DFT results

Crystal & Case & Theory & Remark & O 1s core-electron binding energy (CEBE) from E$_F$ on a scale anchored to one measured line [eV] \\
\hline
pristine tungsten (110) substrate & O atom (bonded to C, and to W of the surface; accepting an H bond from O) of intact adsorbed hexafluoroacetylacetone (enol), adsorbate coverage of 0.88 per nm² & PBEsol ΔSCF on r²SCAN+rVV10 geometries & its lab check passed, but had no case like this & 531.34 \\